{"compound": "Ba2NdUO6", "space_group": "C2/m, No. 12", "method": "r2SCAN+U shifted to the HSE06 gap", "refractive index at long wavelengths": 1.98, "electronic permittivity": 3.94, "refractive index at 589 nm": 2.02, "birefringence at long wavelengths": 0.024, "birefringence at 589 nm": 0.026, "Abbe number": 37}
{"compound": "La2RuZnC", "space_group": "P4/mmm", "method": "r2SCAN", "reflectance (450 nm) [%]": 49, "reflectance (550 nm) [%]": 57, "reflectance (633 nm) [%]": 58, "reflectance (650 nm) [%]": 59}
{"compound": "RbLi4NbO5", "space_group": "P-1, No. 2", "method": "r2SCAN shifted to the HSE06 gap", "refractive index at long wavelengths": 1.84, "electronic permittivity": 3.40, "refractive index at 589 nm": 1.88, "birefringence at long wavelengths": 0.040, "birefringence at 589 nm": 0.046, "Abbe number": 37}
{"compound": "YPd2B2C", "space_group": "I4/mmm, No. 139", "method": "r2SCAN", "mean Bader basin volume (Y) [Å³]": 14.4, "mean Bader basin volume (Pd) [Å³]": 16.7, "mean Bader basin volume (B) [Å³]": 5.9, "mean Bader basin volume (C) [Å³]": 16.2}
{"compound": "Fe2VS3", "space_group": "P2_1/m, No. 11", "method": "r2SCAN+rVV10", "mean electron effective mass [electron masses]": 7.10}
{"compound": "Tl3Y2AcSe6", "space_group": "C2/m, No. 12", "method": "r2SCAN+rVV10", "electrons per atom (filled shells, Tl 6s)": 1.9, "band centre from the valence band top (filled shells, Tl 6s) [eV]": -4.78, "electrons per atom (filled shells, Tl 6p)": 0.9, "electrons per atom (filled shells, Y 4d)": 1.7, "electrons per atom (filled shells, Ac 6d)": 1.8, "electrons per atom (filled shells, Ac 5f)": 0.4}
{"compound": "C10H8I3N2Sb", "space_group": "P-1, No. 2", "method": "HSE06", "calculated band gap [eV]": 2.28}
{"compound": "Tl2Sr(TeO3)2", "space_group": "C2/m, No. 12", "method": "r2SCAN+rVV10", "calculated least direct gap with spin-orbit coupling [eV]": 2.25}
{"compound": "Ca3AuZn2", "space_group": "P4/mmm, No. 123", "method": "r2SCAN", "formation energy [eV per atom]": -0.42}
{"compound": "Cs2PbNb6Cl18", "space_group": "R-3, No. 148", "method": "r2SCAN+rVV10 shifted to the HSE06 gap", "calculated onset above band gap [eV]": 0.04, "onset of direct absorption at 10 per μm [eV]": 1.63, "direct absorption at 589 nm [per μm]": 0.00, "efficiency of an ideal solar cell 0.5 μm thick by direct absorption [%]": 15.7}
{"compound": "ThRu2GeSi", "space_group": "I4mm", "method": "r2SCAN", "volume [Å³ per atom]": 17.7}
{"compound": "RbCuZrSe3", "space_group": "P2_1/m, No. 11", "method": "r2SCAN+rVV10", "volume [Å³ per atom]": 25.9}
{"compound": "Y12Co6Bi", "space_group": "Im-3, No. 204", "method": "r2SCAN", "net magnetic moment [μB per atom]": 0.06}
{"compound": "YSc2Zn2", "space_group": "Cmcm, No. 63", "method": "r2SCAN", "mean Bader charge (Y) [e]": 1.36, "mean Bader charge (Zn) [e]": -1.60}
{"compound": "Na2PdBr6", "space_group": "P2_1/c, No. 14", "method": "HSE06", "calculated band gap [eV]": 1.85}
{"compound": "Y4IrSe2S", "space_group": "Imma, No. 74", "method": "r2SCAN", "states at the Fermi level per eV per atom of its element (Y 4d)": 0.91, "states at the Fermi level per eV per atom of its element (Ir 5d)": 0.22, "states at the Fermi level per eV per atom of its element (Se 4p)": 0.096, "states at the Fermi level per eV per atom of its element (S 3p)": 0.075}
{"compound": "SrVSeO6", "space_group": "P-31c", "method": "r2SCAN", "bulk over shear modulus": 2.23, "longitudinal sound speed [km/s]": 6.32, "transverse sound speed [km/s]": 3.34, "mean sound speed [km/s]": 3.74, "Debye temperature [K]": 476, "minimum lattice thermal conductivity [W/(m K)]": 1.3}
{"compound": "Sc4Mg5Zr4", "space_group": "I4/m", "method": "r2SCAN", "nearest neighbours (Mg–Mg) [Å]": 3.01, "nearest neighbours (Zr–Zr) [Å]": 3.07, "nearest neighbours (Sc–Zr) [Å]": 3.17}
{"compound": "Ba2AcAg5Se6", "space_group": "C2/m, No. 12", "method": "r2SCAN+rVV10", "volume [Å³ per atom]": 26.5}
{"compound": "Y3GaO", "space_group": "Cmcm, No. 63", "method": "r2SCAN", "nearest neighbours (Y–O) [Å]": 2.44, "nearest neighbours (Y–Ga) [Å]": 3.00}
{"compound": "Ta2Cr3Si", "space_group": "R-3m, No. 166", "method": "r2SCAN", "bulk modulus [GPa]": 255}
{"compound": "NaCe3GeS7", "space_group": "P6_3, No. 173", "method": "r2SCAN", "calculated band gap [eV]": 0.88}
{"compound": "ScPt5Si", "space_group": "P4/mmm, No. 123", "method": "r2SCAN", "bulk modulus [GPa]": 223}
{"compound": "Rh6Zn5In", "space_group": "Immm", "method": "r2SCAN", "mean interband ε2 from 800 to 2500 nm": 14}